DFT results

According to r2SCAN, In incorporated on the Ga sublattice in GaN (neutral) has an on-site IFC of In (softest axis) of 18.5 eV/Å², an on-site force constant of In along the intermediate principal axis of 19.5 eV/Å² and an on-site force constant of In along the stiffest direction of 19.5 eV/Å².
At the r2SCAN level, zinc-blende InAs in F-43m (remark: the host's gap nearly or wholly closes in this functional) shows an onsite force constant Φii of the indium atom along any direction of 8.2 eV/Å².
According to HSE06, In on C's site in 4H-SiC in P63mc (4H polytype, hexagonal (h) C site, charge +1, 2 unpaired electrons) (remark: its small supercell probably lowers the symmetry; from a small supercell, whose images affect the defect strongly) has an on-site IFC of In (softest axis) of 16.4 eV/Å², an on-site force constant of In along the intermediate principal axis of 16.5 eV/Å² and an on-site force constant of In along the stiffest direction of 24.6 eV/Å².
According to PBEsol, In on Zn's site in wurtzite ZnO in P63mc (charge +1) has an on-site IFC of In (softest axis) of 16.2 eV/Å², an on-site force constant of In along the intermediate principal axis of 18.5 eV/Å² and an on-site force constant of In along the stiffest direction of 18.5 eV/Å².
According to PBEsol, In on Be's site in wurtzite BeO in P63mc (charge -1) (remark: from a small supercell, whose images affect the defect strongly) has an on-site IFC of In (softest axis) of 16.4 eV/Å², an on-site force constant of In along the intermediate principal axis of 16.7 eV/Å² and an on-site force constant of In along the stiffest direction of 16.7 eV/Å².